Computed values

At the PBEsol level, AlBP2 in P-4m2 shows a density of 2.637 g/cm³, a mean distance to the nearest neighbour of 2.110 Å, a mean distance from B to its 4 nearest neighbours of 2.043 Å and a mean distance from Al to its 4 nearest neighbours of 2.313 Å.
At the PBE level, La<sub>3</sub>TiAl<sub>2</sub>O<sub>9</sub> in No. 164 shows a density of 6.360 g/cm³, a mean distance to the nearest neighbour of 2.070 Å, a lattice constant a of 5.462 Å, a lattice constant c of 6.695 Å, a mean distance from Al to its 6 nearest neighbours of 1.903 Å and a mean distance from Ti to its 6 nearest neighbours of 1.990 Å.
At the PBEsol level, K<sub>2</sub>Ag<sub>4</sub>Cl<sub>4</sub>IBr in No. 6 shows a density of 4.096 g/cm³, a mean distance to the nearest neighbour of 2.698 Å, a lattice constant a of 6.723 Å, a lattice constant b of 5.655 Å, a lattice constant c of 9.703 Å and a β of the conventional cell of 109.4 °.
According to PBEsol, CuNi<sub>3</sub> in No. 221 has a density of 9.409 g/cm³, a mean distance to the nearest neighbour of 2.464 Å, a mean distance from Cu to its 12 nearest neighbours of 2.464 Å and a mean distance from Ni to its 12 nearest neighbours of 2.464 Å.
According to PBE, TiGe<sub>2</sub>O<sub>6</sub> in No. 5 has a density of 3.313 g/cm³, a mean distance to the nearest neighbour of 1.766 Å, a lattice constant a of 9.659 Å, a lattice constant b of 5.109 Å, a lattice constant c of 5.876 Å and a β of the conventional cell of 91.53 °.
At the PBE level, ZrGe<sub>2</sub>Si<sub>3</sub>N<sub>8</sub> in No. 6 shows a density of 4.140 g/cm³, a mean distance to the nearest neighbour of 1.790 Å, a lattice constant a of 8.012 Å, a lattice constant b of 3.065 Å, a lattice constant c of 8.049 Å and a β of the conventional cell of 118.6 °.
At the PBE level, Fe<sub>4</sub>HfMnO<sub>8</sub> in No. 216 (remark: not the ground state) shows a density of 5.939 g/cm³, a mean distance to the nearest neighbour of 2.014 Å, a lattice constant a of 8.680 Å and a mean distance from Hf to its 4 nearest neighbours of 1.991 Å.
At the PBEsol level, SiGe<sub>3</sub>N<sub>4</sub>O<sub>2</sub> in No. 1 shows a density of 4.155 g/cm³, a mean distance to the nearest neighbour of 1.735 Å, a lattice constant a of 5.058 Å, a lattice constant b of 5.430 Å, a lattice constant c of 5.434 Å and a mean distance from Si to its 4 nearest neighbours of 1.708 Å.
At the LDA level, Cd<sub>3</sub>Zn<sub>5</sub>S<sub>8</sub> in No. 6 shows a density of 4.648 g/cm³, a mean distance to the nearest neighbour of 2.331 Å, a lattice constant a of 6.750 Å, a lattice constant b of 3.848 Å, a lattice constant c of 12.66 Å and a β of the conventional cell of 90.12 °.
According to PBE, LiScF<sub>4</sub> in No. 12 has a density of 3.080 g/cm³, a mean distance to the nearest neighbour of 2.124 Å and a mean distance from Li to its 8 nearest neighbours of 2.328 Å.
According to r2SCAN, CuZnS<sub>4</sub> in No. 14 has a density of 4.228 g/cm³, a mean distance to the nearest neighbour of 2.180 Å, a lattice constant a of 5.825 Å, a lattice constant b of 5.883 Å, a lattice constant c of 5.894 Å and a β of the conventional cell of 90.03 °.
At the PBE level, Li<sub>4</sub>Mn<sub>3</sub>FeAs<sub>4</sub>O<sub>16</sub> in No. 6 (remark: not the ground state) shows a density of 4.024 g/cm³, a mean distance to the nearest neighbour of 1.838 Å, a lattice constant a of 4.963 Å, a lattice constant b of 6.189 Å, a lattice constant c of 10.80 Å and a β of the conventional cell of 90.03 °.
According to r2SCAN, In<sub>4</sub>B<sub>2</sub>P<sub>3</sub>As<sub>3</sub> in No. 8 has a density of 5.146 g/cm³, a mean distance to the nearest neighbour of 2.220 Å, a lattice constant a of 13.04 Å, a lattice constant b of 3.860 Å, a lattice constant c of 11.39 Å and a β of the conventional cell of 115.9 °.
At the PBEsol level, CoNiAl<sub>2</sub> in No. 123 shows a density of 6.180 g/cm³, a mean distance to the nearest neighbour of 2.465 Å, a mean distance from Co to its 8 nearest neighbours of 2.465 Å and a mean distance from Ni to its 8 nearest neighbours of 2.465 Å.
According to PBE, Sn2PbCdZnSe5 in Cm has a density of 6.354 g/cm³, a mean distance to the nearest neighbour of 2.750 Å, a lattice constant a of 13.87 Å, a lattice constant b of 4.088 Å, a lattice constant c of 10.41 Å and a β of the conventional cell of 115.8 °.
At the PBE level, Ca<sub>2</sub>Pb<sub>3</sub>Sb<sub>3</sub> in No. 115 shows a density of 7.540 g/cm³, a mean distance to the nearest neighbour of 3.428 Å, a lattice constant a of 4.846 Å, a lattice constant c of 10.01 Å and a mean distance from Sb to its 12 nearest neighbours of 3.466 Å.
At the PBEsol level, Pb<sub>2</sub>HfTiO<sub>6</sub> in No. 123 shows a density of 9.469 g/cm³, a mean distance to the nearest neighbour of 2.143 Å, a lattice constant a of 5.658 Å, a lattice constant c of 4.036 Å and a mean distance from Pb to its 12 nearest neighbours of 2.838 Å.
At the PBEsol level, GeCO<sub>4</sub> in No. 1 shows a density of 3.306 g/cm³, a mean distance to the nearest neighbour of 1.481 Å, a lattice constant a of 4.463 Å, a lattice constant b of 6.152 Å, a lattice constant c of 6.362 Å and a mean distance from Ge to its 4 nearest neighbours of 1.773 Å.
According to PBEsol, Li<sub>4</sub>C<sub>2</sub>P<sub>3</sub>N in No. 38 has a density of 1.305 g/cm³, a mean distance to the nearest neighbour of 1.785 Å, a lattice constant a of 6.539 Å, a lattice constant b of 6.449 Å, a lattice constant c of 9.575 Å and a mean distance from N to its nearest neighbour of 1.223 Å.
According to PBE, AuAsO<sub>3</sub> in No. 15 has a density of 4.925 g/cm³, a mean distance to the nearest neighbour of 1.768 Å, a lattice constant a of 12.59 Å, a lattice constant b of 14.20 Å, a lattice constant c of 4.863 Å and a β of the conventional cell of 97.14 °.
At the r2SCAN level, SnGe<sub>3</sub>Si<sub>8</sub> in No. 5 shows a density of 3.567 g/cm³, a mean distance to the nearest neighbour of 2.399 Å, a lattice constant a of 5.584 Å, a lattice constant b of 16.75 Å, a lattice constant c of 5.585 Å and a β of the conventional cell of 90.04 °.
According to PBE, Ga<sub>2</sub>Al<sub>2</sub>NAs<sub>3</sub> in No. 8 has a density of 4.551 g/cm³, a mean distance to the nearest neighbour of 2.169 Å, a lattice constant a of 10.67 Å, a lattice constant b of 7.686 Å, a lattice constant c of 7.690 Å and a β of the conventional cell of 90.15 °.
At the PBEsol level, Na3LiH8N4 in C2 shows a density of 1.373 g/cm³, a mean distance to the nearest neighbour of 1.358 Å, a lattice constant a of 7.767 Å, a lattice constant b of 10.35 Å, a lattice constant c of 5.496 Å and a β of the conventional cell of 129.9 °.
According to PBEsol, Al3GaP4 in P-43m has a density of 2.796 g/cm³, a mean distance to the nearest neighbour of 2.365 Å, a lattice constant a of 5.463 Å, a mean distance from Al to its 4 nearest neighbours of 2.366 Å and a mean distance from Ga to its 4 nearest neighbours of 2.364 Å.